PtSnHf2Se8 [P2/m], uniaxially strained by +2.4% along [100] | SCAN+rVV10 | D(E) averaged from about 0.4 eV below to about 0.4 eV above EF: 0.213 states/eV per atom
Ni2CoMn3 [P4/mmm] | hybrid DFT (HSE06) | D(E) averaged from about 0.4 eV below to about 0.4 eV above EF: 0.308 states/eV per atom | DOS spin polarization near EF: -29.14 % | highest spin moment of any atom: 3.922 μ_B
AgCuV10 [C2/m] | HSE12 | D(E) averaged from about 0.4 eV below to about 0.4 eV above EF: 0.539 states/eV per atom
RhPb2 [Fm-3m] | r2SCAN-L (remark: doubtful) | D(E) averaged from about 0.4 eV below to about 0.4 eV above EF: 0.590 states/eV per atom
HfTaNbC3 [P4mm] | DFT (r2SCAN) | D(E) averaged from about 0.4 eV below to about 0.4 eV above EF: 0.286 states/eV per atom
Fe6La3Si2Ge [C2/m] | hybrid DFT (HSE06) | D(E) averaged from about 0.4 eV below to about 0.4 eV above EF: 0.531 states/eV per atom | DOS spin polarization near EF: -43.80 % | highest spin moment of any atom: 2.822 μ_B
Ni3Sb [Pm-3m] | AM05 | D(E) averaged from about 0.4 eV below to about 0.4 eV above EF: 0.782 states/eV per atom
chromium diselenide [Pa-3], lattice parameters set to CrS2 values | TM | D(E) averaged from about 0.4 eV below to about 0.4 eV above EF: 0.332 states/eV per atom | DOS spin polarization near EF: -82.86 % | highest spin moment of any atom: 2.256 μ_B
NiCo5Pt2Ge4 [Fmm2] | DFT (r2SCAN) | D(E) averaged from about 0.4 eV below to about 0.4 eV above EF: 0.515 states/eV per atom | DOS spin polarization near EF: -49.37 % | highest spin moment of any atom: 1.624 μ_B
W3Te4 [P6_3/m] | DFT (r2SCAN) | D(E) averaged from about 0.4 eV below to about 0.4 eV above EF: 0.563 states/eV per atom
VCu2Te2S2 [Cmm2] | SCAN+rVV10 | D(E) averaged from about 0.4 eV below to about 0.4 eV above EF: 0.449 states/eV per atom | mixing energy relative to Cu2VS4 and Cu2VTe4 in the P-42m structure: -24.46 meV atom⁻¹
Ti2HfSe6 [P-31m] | BEEF-vdW | D(E) averaged from about 0.4 eV below to about 0.4 eV above EF: 0.354 states/eV per atom